According to r2SCAN+rVV10, an S atom (bonded to H and C, and to Ir of the surface) of intact adsorbed MeSH on bare Ir(111) (coverage 0.98 per nm²) has a S-H bond distance of 1.35 angstrom, a S-C bond distance of 1.81 angstrom, a S(adsorbate)-Ir(surface) bond distance of 2.31 angstrom and a height z (z = 0 at the top heavy atom of the adsorbate-free surface) of 2.4 angstrom.
According to r2SCAN+rVV10, an S atom (in Br2HHfS; bonded to H and Hf; accepting an H bond from O) of the adsorbed product of the step O-HfBr3* + H2S → O-HfBr2(SH)* + HBr (earlier: HfBr4 binds at O-H and loses Br as HBr) on α-cristobalite SiO2(101) slab with single (Q3) silanols at a coverage of 4.9 nm⁻² (surface concentration Γ = 0.61 nm⁻²) (remark: the product may have lower forms) has a S-H bond distance of 1.34 angstrom, a S-Hf bond distance of 2.47 angstrom, an accepted H-bond length (H···acceptor, O donor) of 2.23 angstrom and a height z (z = 0 at the top heavy atom of the adsorbate-free surface) of 1.7 angstrom.
According to r2SCAN+rVV10, a surface S atom (bonded to H and Zn, and to Hf of the adsorbate; 0.1 Å below the adsorbate-free surface's top heavy atom) beside the adsorbed product of the step S-H* + Hf(NMe2)4 → S-Hf(NMe2)3* + HNMe2 on zinc-blende ZnS(110), with one H2S for each top Zn, a third of them split into SH and H (coverage 0.82 per nm²) (remark: the surface is metastable, as it has a lower form; the product may have lower forms) has a S-H bond distance of 1.34 angstrom, a S-Zn bond distance of 2.32 angstrom and a S(surface)-Hf(adsorbate) bond distance of 2.68 angstrom.